HfZrO4 (space group Pc), Sr on Hf's site, polar orthorhombic phase, Hf and Zr in alternate (001) planes, charge -1, spin 1/2, about C1 symmetry, nucleus: Hf with 7 O at 2.03 to 2.26 Å, 2.08 Å from the atom with the most spin by PBEsol on HSE06 geometries (remark: this charge is never the stable one) -> Voronoi spin population of the atom -0.009 electrons
m-HfO2, aluminum-tungsten pair (Al_{Hf}–W_{Hf}), charge -1, spin 1, about C1 symmetry, nucleus: Hf with 7 O at 2.02 to 2.32 Å, 3.35 Å from the atom with the most spin by HSE06 -> Voronoi spin population of the atom 0.004 electrons, N_d↑ − N_d↓ in the atom's PAW sphere 0.002 electrons
wurtzite GaN (space group P63mc), Nb on Ga's site, charge 0, spin 1, about C3v symmetry, nucleus: Nb with 4 N at 2.06 to 2.16 Å, part of the defect and with the most spin by r2SCAN on HSE06 geometries -> Voronoi spin population of the atom 1.469 electrons
diamond-cubic Ge (space group Fd-3m), Cu on Ge's site, at the measured lattice, charge 0, spin 1/2, about Cs symmetry, nucleus: Ge with 4 Ge at 2.45 to 2.46 Å, 6.17 Å from the atom with the most spin, mean of 2 alike by PBEsol on HSE06 geometries (remark: probably depends on the cell's size; sensitive to the k-mesh) -> Voronoi spin population of the atom 0.025 electrons
diamond cubic Si, gold-antimony pair (Au_{Si}–Sb_{Si}), charge +1, spin 1/2, about Cs symmetry, nucleus: Si with 3 Si at 2.32 to 2.35 Å and 1 Au at 2.42 Å, with the most spin by PBEsol on HSE06 geometries (remark: the ground state is unsure) -> Voronoi spin population of the atom 0.193 electrons
wurtzite AlN (space group P63mc), Ni on Al's site, charge +1, spin 1, about C3v symmetry, nucleus: Ni with 4 N at 1.89 to 1.93 Å, part of the defect and with the most spin by DD-PBE0 on HSE06 geometries (remark: may be spin-contaminated) -> Voronoi spin population of the atom 1.617 electrons
4H-SiC (space group P63mc), Ca on Si's site, 4H polytype, charge 0, spin 1, on the quasi-cubic site of Si, about Cs symmetry, nucleus: C with 4 Si at 1.87 to 1.90 Å, 2.78 Å from the atom with the most spin, mean of 2 alike by r2SCAN on HSE06 geometries -> Voronoi spin population of the atom 0.052 electrons
cubic GaP, substitutional copper on the gallium site (Cu_{Ga}), charge 0, spin 1, about C3v symmetry, nucleus: P with 4 Ga at 2.36 to 2.37 Å, 5.98 Å from the atom with the most spin, mean of 3 alike by r2SCAN on HSE06 geometries (remark: sensitive to the k-mesh) -> Voronoi spin population of the atom 0.021 electrons
zincblende Si0.5Ge0.5, substitutional manganese on the silicon site (Mn_{Si}), an ordered alloy, charge -1, spin 2, about Cs symmetry, nucleus: Ge with 3 Si at 2.37 to 2.38 Å and 1 Mn at 2.46 Å, 2.46 Å from the atom with the most spin by PBEsol on HSE06 geometries (remark: may be spin-contaminated) -> Voronoi spin population of the atom 0.044 electrons
rutile SnO2 (space group P42/mnm), Co on Sn's site, charge 0, spin 1/2, about D2h symmetry, nucleus: Sn with 6 O at 2.06 to 2.09 Å, 3.68 Å from the atom with the most spin, mean of 4 alike by DD-PBE0 on HSE06 geometries -> Voronoi spin population of the atom 0.001 electrons
zincblende GaAs (space group F-43m, #216), substitutional titanium on the gallium site (Ti_{Ga}), charge 0, spin 1/2, about D2d symmetry, nucleus: Ti with 4 As at 2.51 to 2.52 Å, part of the defect and with the most spin by PBEsol on HSE06 geometries (remark: a mean over unlike nuclei or directions; another electronic state than HSE06's) -> Voronoi spin population of the atom 0.885 electrons
ZB InP, antisite indium on the phosphorus sublattice (In_{P}), charge 0, spin 1, about C3v symmetry, nucleus: In with 3 P at 2.53 to 2.56 Å and 1 In at 2.79 Å, 2.79 Å from the atom with the most spin, mean of 3 alike by DD-PBE0 on HSE06 geometries -> Voronoi spin population of the atom 0.189 electrons
bixbyite Y2O3, hafnium-hydrogen pair (Hf_{Y}–H_{i}), charge -1, spin 1/2, on the Y site with 6 O at a mean 2.28 Å, about C1 symmetry, nucleus: Y with 6 O at 2.27 to 2.36 Å, 3.81 Å from the atom with the most spin by PBEsol on HSE06 geometries -> Voronoi spin population of the atom 0.127 electrons
β-Si3N4, boron-magnesium pair (B_{Si}–Mg_{Si}), charge 0, spin 1/2, about C1 symmetry, nucleus: Si with 4 N at 1.70 to 1.92 Å, 2.72 Å from the atom with the most spin by r2SCAN on HSE06 geometries -> Voronoi spin population of the atom 0.020 electrons
hafnon (HfSiO4), fluorine-silicon pair (F_{O}–Si_{Hf}), charge 0, spin 1/2, about C1 symmetry, nucleus: F with 1 Si at 1.62 Å and 1 Hf at 2.43 Å, part of the defect, 2.78 Å from the atom with the most spin by HSE06 -> Voronoi spin population of the atom 0.040 electrons, s-projected spin magnetization within the atom's PAW sphere 0.002 electrons, local p-channel spin population (PAW-sphere projection) 0.007 electrons
monoclinic ZrO2 (space group P21/c), C on O's site next to C on O's site, charge +1, spin 1/2, on the O site with 3 Zr at a mean 2.09 Å and the O site with 3 Zr at a mean 2.09 Å, about C1 symmetry, nucleus: Zr with 5 O at 2.09 to 2.20 Å and 2 C at 2.24 to 2.33 Å, 2.33 Å from the atom with the most spin by r2SCAN on HSE06 geometries -> Voronoi spin population of the atom 0.186 electrons
C (space group Fd-3m, #227), magnesium-silicon pair (Mg_{C}–Si_{C}), charge -1, spin 1/2, about Cs symmetry, nucleus: Si with 4 C at 1.83 to 1.94 Å and 1 Mg at 2.22 Å, part of the defect, 1.94 Å from the atom with the most spin by r2SCAN on HSE06 geometries -> Voronoi spin population of the atom 0.015 electrons